Computed values

## La₃GaO₆ (Cmc2₁), calculated at 300 K
r2SCAN results
κ_lat: 3.2 W m-1 K-1
isotopically pure lattice thermal conductivity: 3.2 W m-1 K-1
lattice thermal conductivity including grain-boundary scattering (100 nm grains): 2.2 W m-1 K-1
lattice thermal diffusivity: 1.5 mm²/s
C_V per unit volume: 2.18 MJ/(m³ K)
heat-capacity-weighted anharmonic linewidth (% of frequency): 2.6